First-principles data

Crystal	System	Functional	Remark	Bulk-to-segregation-site energy difference for the solute, substitutional in bulk CoSi2 as reference (negative = exothermic segregation) [eV]
sulfur substituting for cobalt at the Σ5 (310)[001] symmetric tilt grain boundary in fluorite CoSi2	solute in place of a boundary-plane Co atom, 1 per 0.89 nm²	r²SCAN	not checked against measurements; a lower, rearranged form isn't counted	-0.48